Simulation summary

When K4Au7Ge2 [R-3m] is calculated with r2SCAN meta-GGA, the Fermi velocity is 5.27 10⁵ m/s.
We ran PBEsol, quasi-harmonic to first order on AcPdSn [Pnma] and found that its direction-averaged linear CTE at 300 K from PBEsol is 14.5 ppm/K, its linear thermal expansivity α averaged from 300 K to 1000 K using the PBEsol functional is 14.7 ppm/K, its Grüneisen γ (PBEsol, 300 K) is 2.02 and its (∂P/∂T)_V at 300 K from PBEsol is 3.31 MPa/K.